Calculations on Cd₂GeS₄ [Fd3̄m] with r2SCAN yield a bulk modulus B of 78 GPa.